DFT results

Crystal & Space group & Functional & Result \\
\hline
AuLi10N3 & No. 187 & HSE06 & theoretical bandgap energy 0.79 eV \\
Ga2GeTe & No. 122 & r2SCAN+rVV10 & electron density-of-states effective mass 0.05 mₑ; effective electron mass mn* in the direction of lowest mass 0.05 mₑ; effective electron mass mn* in the direction of largest mass 0.06 mₑ; vertical energy gap from the conduction band edge to the next band up 0.53 eV; m*_DOS,h 0.84 mₑ; mh* along the lightest direction 0.29 mₑ \\